First-principles data

- Ag3BiS3 (space group R3c): r2SCAN slope of Eg versus pressure -106 meV/GPa, theoretical volume deformation potential of the band gap aV 3.22 eV, theoretical rate of change of the minimum vertical gap with the natural logarithm of volume 2.47 eV, bulk modulus of elasticity 30.4 GPa